Calculated properties

RPBE//rev-vdW-DF2 predicts that surface decomposition of AlHCl* to AlCl* + H* on the Al termination of Ni₂Al₃(101̄1) has an activation energy (Ea) relative to the adsorbed reactant state of 0.37 eV.
r2SCAN on HSE06 geometries predicts that the phosphorus–vacancy pair (P_Ge–V_Ge) in diamond-cubic Ge (at the measured lattice, charge -2, spin 1/2, about Cs symmetry, nucleus: Ge with 4 Ge at 2.46 to 2.53 Å, 2.53 Å from the atom with the most spin, mean of 2 alike) (remark: probably depends on the cell's size; sensitive to the k-mesh) has a Voronoi spin population of the atom of 0.066 electrons.
DLPNO-CCSD(T)/CBS//B3LYP-D4 plus ωB97M-V/SMD solvation gives Ge-F cleavage by HF(aq) in Ge(OH)₃-F (extra explicit waters: 3, etchant: 1 M, mechanism: associative) (remark: this method missed its lab check) a largest free energy barrier at 25 °C measured from the reactants or any preceding minimum of 36.1 kJ/mol and a log10(k_Eyring/s⁻¹) per bond at 25 °C with 1 mol/L etchant of 6.5.
harmonic transition-state theory on RPBE//rev-vdW-DF2 gives *MoOF₄ → *MoF₄ + *O on Mo(110) predosed with zinc to 14.3 atoms nm⁻² (surface cell area 1.12 nm²) (remark: DFT didn't follow the whole path; may be too fast, as any rise to the separated fragments isn't counted) a log10 of the forward rate constant in s⁻¹ at 200 °C of -7.4, a log10 of the forward rate constant in s⁻¹ at 300 °C of -4.0, a log10 of the forward rate constant in s⁻¹ at 400 °C of -1.5 and a base-10 logarithm of the reactive sticking coefficient at 300 °C of -17.8.
transition-state theory on rev-vdW-DF2//r2SCAN+rVV10 predicts that the etch step (*O)3SiF + HF(g) + H2O(g) → (*O)2SiF2 + *OH + H2O(g) (HF breaking the Si-O back bond, with H2O as the proton's relay; biaxially strained by -2%) on α-cristobalite SiO2(101) with 4.9 single silanols per nm² (1.57 nm² cell) (remark: r2SCAN+rVV10 missed its lab check on barriers; the products lie above the transition state) has a log₁₀ of the surface reaction rate constant k (s⁻¹) from the adsorbed state at 25 °C of -10.1, a log₁₀ of the surface reaction rate constant k (s⁻¹) from the adsorbed state at 250 °C of -0.9 and a log₁₀ of the surface reaction rate constant k (s⁻¹) from the adsorbed state at 600 °C of 4.0.
r2SCAN+rVV10 predicts that an N atom (bonded to 3 C, and to Co of the surface) of intact adsorbed NEt3 on bare Co(0001) (coverage 1.19 per nm²) has a N-C bond distance of 1.49 Å, a r(N_ads–Co_surf) of 2.28 Å and a height above the topmost non-hydrogen atom of the adsorbate-free surface of 2.6 Å.
r2SCAN predicts that 3C-SiC (F-43m) with Ti on 3.12% of the C sites (1.5×10²¹ cm⁻³) (periodic array of neutral dopants, at the undoped r2SCAN lattice, site symmetry 3m, no spin-orbit coupling) (remark: not checked against measurements) has a computed mean energy of the Ti d level in the gap (above the valence band edge) of 1.41 eV, a computed bottom of the Ti d level in the gap (above the valence band edge) of 1.02 eV, a computed top of the Ti d level in the gap (above the valence band edge) of 2.00 eV, a filling of the Ti d level in the gap of 100 % and a share on Ti of the Ti d level in the gap of 44 %.
rev-vdW-DF2 predicts that layer of P adatoms on the (110) surface of RuAl with mixed Al-Ru termination (surface cell area 1.01 nm²) has a work function of the adsorbate-covered surface at 1.0 per nm² of 4.96 eV, an average Bader charge per adsorbate at a coverage of 1.0 nm⁻² of -0.38 e, a work function of the adsorbate-covered surface at 3.9 per nm² of 5.12 eV, an average Bader charge per adsorbate at a coverage of 3.9 nm⁻² of -0.37 e, a work function of the adsorbate-covered surface at 5.9 per nm² of 5.24 eV and an average Bader charge per adsorbate at a coverage of 5.9 nm⁻² of -0.31 e.
r2SCAN gives CdS in P6₃mc (WZ, [21̄1̄0] tension, other σij = 0) a dilatation at 1% applied strain in tension of 0.3 %, a dilatation at 2.5% applied strain in tension of 0.6 %, a dilatation at 5% applied strain in tension of 1.0 %, a dilatation at 7.5% applied strain in tension of 1.1 %, a dilatation at 10% applied strain in tension of 1.1 % and a dilatation at 12.5% applied strain in tension of 0.7 %.
HSE06 gives a boron–scandium defect pair (B_Si–Sc_Si) in 4H-SiC (4H polytype, charge -1, spin 1/2, on the hexagonal site of Si and the quasi-cubic site of Si, about Cs symmetry, nucleus: Si with 4 C at 1.87 to 1.90 Å, 1.88 Å from the atom with the most spin, mean of 2 alike) a Voronoi spin population of the atom of 0.002 electrons, a spin-up minus spin-down s occupation in the atom's PAW sphere of -0.003 electrons, a p-projected spin magnetization within the atom's PAW sphere of -0.008 electrons and a d contribution to the site's PAW-sphere spin magnetisation of 0.009 electrons.
RPBE on rescaled r2SCAN geometries gives an added fluorine atom in amorphous Ir₄₅Ta₅₅ (one cell, highest saddle on the easiest endless route, nearby Ta at 2.03, 2.12, 2.15, 2.40 Å, excluding ZPE) (remark: not checked against measurements; for H in metallic glasses such barriers are mostly above the measured ones; a learned potential made the glass) an activation energy for permeation per atom relative to F₂ gas of 0.10 eV.
r2SCAN gives a Zn atom (neighbours O at 2.00, 2.02, 2.04 and 2.17 Å; H at 1.67 Å; nearest metal Ga at 2.89 Å; 1.67 Å from the defect) at interstitial H (charge -1; as H on metal; nearest metals Zn at 1.7 Å, In at 1.8 Å, Ga at 2.8 Å, Ga at 2.9 Å and Ga at 3.4 Å) in amorphous In-Ga-Zn oxide (In:Ga:Zn = 1:4:1) (remark: such values missed their lab check; a learned potential made the glass; usually not the lowest form at this charge; the sign means little, as η is near 1) a ⁶⁷Zn quadrupolar coupling constant C_Q of 15.3 MHz and a quadrupole asymmetry parameter η of 0.97.
a mean-field microkinetic model on rev-vdW-DF2 (worse than guessing on published processes) predicts that thermal ALD of ZrSi₂ on Si-terminated ZrSi₂(021) (axes c < a < b) from ZrCl₄, then SiH₂Cl₂ (doses: 10 Pa for 2 s then 100 Pa for 10 s, with 5 s purges) (remark: this model missed its lab check; some by-products' volatility is assumed; saturation is unsure, as dense layers rebuild the surface; no growth of ZrSi2, with solid ZrCl3 favoured; that may be false, as this functional puts deposition too far uphill) has a net Si atom uptake per ALD cycle at 100 °C of 0.00 atoms/nm², a net Zr atom uptake per ALD cycle at 100 °C of 0.00 atoms/nm², a net Si atom uptake per ALD cycle at 200 °C of 0.00 atoms/nm² and a net Zr atom uptake per ALD cycle at 200 °C of 0.00 atoms/nm².
DD-PBE0 on HSE06 geometries predicts that an aluminum–vacancy defect pair (Al_Zr–V_O) in monoclinic ZrO₂ in P2₁/c (charge +2, spin 1/2, on the O site with 3 Zr at a mean 2.09 Å, about C1 symmetry, nucleus: Zr with 7 O at 2.04 to 2.28 Å, 4.73 Å from the atom with the most spin) has a ⁹¹Zr quadrupole coupling constant CQ of -27.1 MHz and a Voronoi spin population of the atom of 0.002 electrons.
r2SCAN+rVV10 gives a 6-atom Re cluster on hydroxylated α-Al₂O₃(0001), with 15.3 bridging OH per nm² (lowest-energy 3D or upright configuration) a minimum Re–Re distance within the cluster of 2.39 Å, a shortest interatomic distance to O in the surface of 2.23 Å, a Q_Bader of the cluster of 0.09 e, a ms of the cluster (Hirshfeld, net) of 1.7 μB and a cluster adhesion energy referenced to the unrelaxed gas-phase cluster in its supported shape (positive means bound) of 3.58 eV.
optB88-vdW//rev-vdW-DF2 predicts that ZrCl on Al-terminated ZrAl₃(110) with the ZrAl₃-type (D0₂₃) structure (remark: the same calculation in rev-vdW-DF2 missed its lab check) has a reaction energy of formation from solid zirconium, gaseous HCl and gaseous H₂ of -2.12 eV.
rev-vdW-DF2 predicts that the transition state for diffusion of F into the Ni-terminated δ-Ni2Si(100) surface (axes b < a < c, the most weakly bound atom of an adsorbed layer of 9.6 F atoms/nm² (5 per cell), with the others left on the surface, between its most stable site on the surface and that up to 2.15 Å deep) (remark: the layer reconstructs the surface, and other reconstructions may be lower; the saddle leads to a state with another adatom moved) has a vibrational wavenumber of F in the frozen host (lower of two modes normal to the path) of 203 1/cm and a frequency ν of the stiffer of the two F vibrations perpendicular to the diffusion path, host held fixed of 214 1/cm.
LAK on r2SCAN geometries gives an O atom (neighbours Zn at 1.98 Å (which has 4 O), Zn at 1.99 Å (4 O), Zn at 2.00 Å (4 O), In at 2.08 Å (5 O); 2.38 Å from the defect) at an O vacancy (charge +2; the missing O was bonded to 2 In and 2 Zn; nearest metals In at 2.4 Å, Zn at 2.5 Å, Zn at 2.7 Å, In at 2.8 Å and Zn at 2.9 Å) in amorphous In-Zn oxide (In:Zn = 1:2) (remark: such values missed their lab check; a learned potential made the glass; includes a lasting rearrangement of the glass) a ¹⁷O NMR quadrupolar coupling parameter C_Q of -3.21 MHz and a quadrupole asymmetry parameter η of 0.51.
PBEsol on HSE06 geometries predicts that interstitial H (charge -1; 2.6 Å into the amorphous GeO2 from the interface; nearest its centre are H at 0.0 Å, O at 1.0 Å and O at 2.3 Å) in a stack of Ge(001)–GeO₂ interface (remark: atoms' shifts narrowly missed their lab check; one small model of the interface; atoms move off their sites; the H stays a proton, with its electrons on the stack's own atoms) has a defect-induced initial-state O 1s core-level shift for one atom 3.7 Å from the defect center of -0.02 eV, a defect-induced initial-state Ge 2p core-level shift for one atom 3.9 Å from the defect center of -1.27 eV and a defect-induced initial-state O 1s core-level shift for one atom 4.0 Å from the defect center of -0.16 eV.
ωB97M-V/C-PCM//B3LYP-D4 predicts that the aqueous oxidation of the Si-Si bond of SiF-Si at a corner of a ten-atom cage cut from silicon and capped with H, as on a (111) face (a cluster model of silicon) by peracetic acid with HF (3 extra explicit H2O, preassociated etchant at 1 mol/L, multistep oxidation) (remark: this method missed its lab check) has a ΔG of the reactant complex vs. separated reactants (25 °C) of 34.2 kJ/mol, a relative Gibbs free energy of TS1 (Si-O bond forming and 3 H transfers, 25 °C, separated reactants set to zero) of 81.8 kJ/mol, a ΔG(separated reactants → intermediate adduct) at 25 °C of 74.8 kJ/mol, a Gibbs free energy of TS2 (Si–O bond formation, Si–Si and O–O bond cleavage, 2 H transfers) relative to the separated reactants at 25 °C of 93.8 kJ/mol and a Gibbs free energy of the product complex relative to the separated reactants at 25 °C of -476.1 kJ/mol.
HSE06 predicts that near-interface N_O in an a-HfO₂/a-InGaZn₄O₇ stack (d = 0.2 Å from interface 2 into a-InGaZn₄O₇, first shell 2 Hf / 1 Zn) (remark: one site in one model) has a net spin moment of the cell at charge +2 of 1 μB, a shortest interatomic distance from the N atom to a bonded neighbour, O, charge state +2 of 1.327 Å, an IAO charge of the N atom, charge state +2 of -0.40 e and a maximum Hirshfeld spin moment on a single atom (N), charge state +2 of 0.55 μB.
DD-RSH-CAM predicts that a chromium-on-silicon substitution (Cr_Si) in zircon-type ZrSiO₄ (remark: less sure for a partly filled d or f shell; this method missed its lab check) has a (+1/+2) double donor level above the valence band of 1.29 eV, a (+1/+2) double donor level below the conduction band of 6.71 eV, a (0/+1) donor level above the valence band of 1.93 eV, a (0/+1) donor level below the conduction band of 6.07 eV, a (-1/0) acceptor level above the valence band of 4.08 eV and a (-1/0) acceptor level below the conduction band of 3.92 eV.
r2SCAN+rVV10 gives the band of the bend of CH bonded to two C and Ru (mixed with the C-C stretch of CH bonded to two C and Ru; the 2nd highest in wavenumber of 7 such; 2 modes per cell) at the reacting site after the step RuCp2 → Ru(C5H5)* + C5H5* on p(2×2)-O on Ru(0001) at a quarter monolayer in hcp hollows (cell area 1.0 nm²) (remark: such values missed their lab check in r2SCAN+rVV10; the product may have lower forms) an intensity-weighted centroid of the harmonic frequencies of 1386 1/cm and a harmonic frequency with H replaced by D of 1277 1/cm.
binary-encounter-Bethe (BEB) theory on G0W0 levels//ωB97X-D3(BJ) predicts that gaseous PCl3 (name: phosphorus trichloride) (remark: this method missed its lab check) has a maximum of the total ionization cross section σ_ion(E) for electron collisions of 13.4 Å².